| Crystal | Symmetry | Case | Functional | Result |
|---|---|---|---|---|
| MnPd2Li (110) | Fm-3m, no. 225 | film thickness 4.3 Å | r²SCAN | E_vac − EF 4.09 eV |
| Ti2AlN3 | P-1 | neutral Al vacancy, 36-atom cell | GGA-PBE | density of electronic states g(E) within roughly 0.4 eV on either side of the Fermi level 0.247 states/eV per atom |